Calculated properties

compound	theory	remark	second-lowest directional hopping barrier for surface diffusion [eV]	exchange diffusion barrier with a surface atom [eV]
individual cobalt atom adsorbed on the (110) surface of copper under an equibiaxial compressive strain of 3%	DFT-PBEsol	not checked against measurements	1.621	0.232